* m-ZrO2 (-111) slab in vacuum (P21/c, 6 cation layers), bare, doped with 1 Si for Zr per 44 Å² cell, dopants in the outermost cation layer: r²SCAN+rVV10 (remark: not checked against measurements) mean Si ECoN 4.0, average nearest-neighbor bond length of Si 1.641 Å, average Bader charge of Si 3.20 e, average change in bond vectors far from the dopants 0.01 Å